First-principles data

At the dielectric-dependent range-separated hybrid r²SCAN level, a vacancy of S beside a vacancy of S in the same plane in free-standing monolayer SnS (puckered) (remark: a further charge may be stable) shows an equilibrium charge state at midgap of 0.00 e, a most positive stable charge state of 2 e and a most negative stable charge state of -2 e.